| Formula | Theory | Result |
|---|---|---|
| SrBi2O4(100) on top of BaSnO3(110) | r2SCAN+rVV10 with HSE06 band edges | valence band lineup (SrBi2O4 measured from BaSnO3) 1.78 eV; conduction band lineup (SrBi2O4 measured from BaSnO3) 2.73 eV |
| t-ZrO2(101) on top of MnF2(110) | r2SCAN+rVV10 with HSE06 band edges | valence band lineup (ZrO2 measured from MnF2) -1.73 eV; conduction band lineup (ZrO2 measured from MnF2) -0.855 eV |